Simulation summary

HSE06 predicts that H diffusing interstitially in silicon dioxide [P3_221, #154] (α-quartz, +1 charge state) has an E_m along [0 0 1] of 0.31 eV.

RPA+ on r2SCAN's orbitals predicts that B diffusing interstitially in cadmium(II) telluride (zinc-blende, +1 charge state) (remark: this method missed its lab check) has an energy barrier for migration in three dimensions of 0.63 eV.

CCSD(T) embedded in RPA+ gives P diffusing interstitially in hafnium orthosilicate (zircon-type, -1 charge state) (remark: this method missed its lab check) an E_m along [0 0 1] of 0.96 eV.

HSE06 gives diffusion of S-site Cl via S vacancies in zinc(II) sulfide [F-43m, #216] (zinc-blende, +3 charge state) (remark: The guest and the vacancy have formal charges of one sign, so they may repel, and be kept together only by the definition) a 3D migration energy barrier E_m of 1.52 eV and a highest solute-jump saddle-point energy E_sp of 0.68 eV.

HSE06 predicts that Au diffusing interstitially in carborundum [P6_3mc, #186] (4H, -1 charge state) has a barrier to migration along the (0 0 1) plane of 1.62 eV.

HSE06 gives diffusion of Te-site Se via Te vacancies in zinc telluride [F-43m, #216] (zinc-blende, neutral) a 3D migration energy barrier E_m of 2.10 eV and a highest solute-jump saddle-point energy E_sp of 1.77 eV.

r2SCAN predicts that Cu diffusing interstitially in zinc(II) selenide [F-43m, #216] (zinc-blende, +1 charge state) has a 3D migration energy barrier E_m of 0.29 eV.

RPA+ on HSE06's orbitals predicts that Ge diffusing interstitially in zirconium oxide (monoclinic, neutral) (remark: this method missed its lab check) has a hopping barrier within the (1 0 0) plane of 2.71 eV.